Formula; Functional; Remark; Result
gas-phase reaction AlMe3 + H2S → AlMe2(SH) + CH4; ωB97M(2)//PBE0-D3(BJ); "not checked against measurements; the barrier from the reactants' complex may be much higher"; one-step barrier height in enthalpy at 298 K with respect to the free reactants 24.9 kJ mol⁻¹
gas-phase reaction cyclo[C(CH2CH3)(SiCl3)CHCHCHCH] → cyclo[C(CHCH3)CHCHCHCH] + SiHCl3; ωB97M-V//PBE0-D3(BJ); this method missed its lab check on main-group barriers; activation enthalpy at 298 K (one step) 314.4 kJ mol⁻¹